## rhombohedral RbErO2(10-14) on cubic GeTe(110)
r2SCAN+rVV10 results
separation work: 0.610 J/m²
smallest cross-interface atomic separation: 1.82 angstrom
dipole-induced potential shift at the interface: -2.61 eV